Simulation summary

With r2SCAN meta-GGA, we obtain for an osmium dopant on an aluminum site (Os_Al) in sapphire (Al2O3) (charge -1) (remark: such values missed their lab check, which had only other elements) an initial-state Al 2p BE shift vs. pristine bulk (one atom, 2.6 Å from defect center) of -0.27 eV, an initial-state Al 2p core-level binding-energy shift relative to the perfect crystal, averaged over 3 atoms 2.8 Å from the defect center of -0.41 eV, an initial-state Al 2p core-level binding-energy shift relative to the perfect crystal, averaged over 3 atoms 3.3 Å from the defect center of -0.51 eV and an initial-state Al 2p core-level binding-energy shift relative to the perfect crystal, averaged over 2 atoms 3.6 Å from the defect center of -0.50 eV.
Calculations on interstitial N next to interstitial N in wurtzite AlN (P63mc) (charge -2) with r2SCAN meta-GGA (remark: such values missed their lab check, which had only other elements) yield an initial-state Al 2p BE shift vs. pristine bulk (one atom, 1.4 Å from defect center) of -1.69 eV, an initial-state Al 2p BE shift vs. pristine bulk (one atom, 1.9 Å from defect center) of -1.77 eV, an initial-state Al 2p BE shift vs. pristine bulk (one atom, 2.6 Å from defect center) of -1.10 eV, an initial-state Al 2p BE shift vs. pristine bulk (one atom, 2.7 Å from defect center) of -1.10 eV, an initial-state Al 2p core-level binding-energy shift relative to the perfect crystal, averaged over 2 atoms 2.9 Å from the defect center of -0.90 eV and an initial-state Al 2p BE shift vs. pristine bulk (one atom, 3.2 Å from defect center) of -1.03 eV.